First-principles data

Task: estimate the r2SCAN result for SrGa2S4 [Cccm].
Answer: elastic constant C44 18.0 GPa, elastic constant C55 21.1 GPa and elastic constant C66 25.9 GPa

Q: What does r2SCAN give for Rh4MoW [C2/m, no. 12]?
A: The elastic constant C46 is 6.4 GPa.

Task: estimate the r2SCAN result for CoLaSb [Cmcm, no. 63].
Answer: intraband plasma frequency 1.63 eV, Fermi velocity v_F (rms) 1.91 ×10⁵ m/s, ρ_0λ product 39.8 ×10⁻¹⁶ Ω m², lowest free-carrier plasma energy 1.43 eV, ω_p,max 1.83 eV and resistivity × MFP along the best axis 33.4 ×10⁻¹⁶ Ω m²

Q: What does r2SCAN+U give for Sn2FeBaF8 [P-1, no. 2]?
A: The DOS effective mass m_d* of the conduction band is 1.1 m₀, the effective DOS N_c (T = 300 K) is 2.8e+19 cm⁻³, the gap to the next-higher conduction band in the same spin channel is 0.56 eV, the ΔE from CBM to opposite-spin CBM is 0.05 eV, the hole density-of-states effective mass is 15 m₀ and the valence-band effective DOS at 300 K is 1.5e+21 cm⁻³.

Task: estimate the r2SCAN result for Cr2InS4 [Fd-3m, no. 227].
Answer: cell volume per atom 20.0 Å³ per atom

Task: estimate the r2SCAN result for Cr2S3 [P21/m, no. 11].
Answer: formation energy per atom -1.03 eV atom⁻¹
As measured, Cr2S3 (phase not stated) has a formation enthalpy of -432.3 kJ/mol (298.15 K).

Q: What does r2SCAN give for AuPd14Nb [P4/mmm, no. 123]?
A: The average partial charge on niobium by Bader partitioning is 1.59 e, the average partial charge on palladium by Bader partitioning is -0.10 e and the average partial charge on gold by Bader partitioning is -0.15 e.

Task: estimate the r2SCAN shifted to the HSE06 gap result for CsAgBiF6 [P1].
Answer: long-wavelength limit of the optical refractive index n_∞ 1.65, clamped-ion dielectric permittivity ε(∞) 2.73, n(589 nm) 1.69, Δn (long-wavelength limit) 0.127, refractive-index anisotropy at 589 nm 0.161 and Abbe coefficient 17

Q: What does r2SCAN give for tau-boride Co21V2B6?
A: The V 3d partial density of states at the Fermi level per eV per V atom is 0.66, the Co 3d partial density of states at the Fermi level per eV per Co atom is 0.76 and the B 2p partial density of states at the Fermi level per eV per B atom is 0.18.

Task: estimate the r2SCAN result for LaBi2IO8 [Cmmm].
Answer: hole effective mass along a 0.69 m₀, m_h* along c 1.1 m₀ and hole effective mass along the b axis 1.3 m₀

Task: estimate the r2SCAN result for YRhAl [Pnma].
Answer: λ_dip (reflectance) 610 nm and R_min at the reflectivity dip 50 %

Task: estimate the r2SCAN result for Fe2Rh9Ir [P4/mmm].
Answer: bulk resistivity times mean free path along the axis where the product is largest 17.2 ×10⁻¹⁶ Ω m²